First-principles data

At the r²SCAN+D3(BJ)-ATM level, tetragonal cesium potassium osmium oxide (CsKOsO₄) in I-4 shows an average high-frequency dielectric constant of 2.377 and an orientationally averaged refractive index in the long-wavelength limit of 1.542.
At the AM05 level, orthorhombic cadmium aluminum oxide (Cd₂Al₂O₅) in Ima2 (remark: doubtful) shows an average high-frequency dielectric constant of 4.278 and an orientationally averaged refractive index in the long-wavelength limit of 2.068.
According to r²SCAN+D3(BJ), rhombohedral SrAlInSnO₆ in R3 (+2% biaxial strain in the (11-20) plane) has an average high-frequency dielectric constant of 3.191 and an orientationally averaged refractive index in the long-wavelength limit of 1.786.
According to GGA-PBEsol, tetragonal Cs₂TiBr₅I in I4mm (-0.5% biaxial strain in the (110) plane) (remark: doubtful) has an average high-frequency dielectric constant of 4.513 and an orientationally averaged refractive index in the long-wavelength limit of 2.124.
At the r²SCAN level, tetragonal Na₂ZnSiTe₄ in I-4 shows an average high-frequency dielectric constant of 5.859 and an orientationally averaged refractive index in the long-wavelength limit of 2.420.
At the GGA-PBEsol level, triclinic Cs₂KLa₃Te₅Se in P1 shows an average high-frequency dielectric constant of 6.206 and an orientationally averaged refractive index in the long-wavelength limit of 2.491.
According to GGA-PBEsol, tetragonal Mg₄GeSe₅ in I4/m (remark: doubtful: two programs disagree under PBEsol) has an average high-frequency dielectric constant of 11.10 and an orientationally averaged refractive index in the long-wavelength limit of 3.332.
According to GGA-PBEsol, tetragonal CsCa₄P₂As in P4/mmm (remark: doubtful) has an average high-frequency dielectric constant of 6.068 and an orientationally averaged refractive index in the long-wavelength limit of 2.463.
According to r²SCAN+D3(BJ), monoclinic barium cadmium oxide (Ba₂CdO₃) in C2/c has an average high-frequency dielectric constant of 4.150 and an orientationally averaged refractive index in the long-wavelength limit of 2.037.
According to GGA-PBEsol, wurtzite-derived ZnSiN₂ has an average high-frequency dielectric constant of 5.200 and an orientationally averaged refractive index in the long-wavelength limit of 2.280. In the lab, ZnSiN2 (Pna21) shows a refractive index of 2.179 (film, at 676.4 nm, in the basal plane, TE min guided mode, assumed to be n_x).
According to r²SCAN, monoclinic rubidium indium iodide (RbInI₂) in C2/c has an average high-frequency dielectric constant of 4.025 and an orientationally averaged refractive index in the long-wavelength limit of 2.006.
According to GGA-PBEsol, orthorhombic AgBiSF₂ in Cmcm has an average high-frequency dielectric constant of 5.467 and an orientationally averaged refractive index in the long-wavelength limit of 2.338.